compound	symmetry	case	method	remark	result
lanthanum orthoantimonate	#14	-	r²SCAN+rVV10	-	elastic shear modulus 40 GPa; elastic modulus (E) 107 GPa
Al31C16S8SbSe8	#1	-	r²SCANh	-	ΔE_f -0.6 eV per atom
YCuTe2	P2/m	-	HSE06 with spin-orbit coupling where it matters, at 300 K	-	valence-band DOS effective mass m_d* from HSE06 0.31 mₑ
vanadium antimonate	#109	(321) facet	r²SCAN	may be polar	γ_surf 0.9 J m-2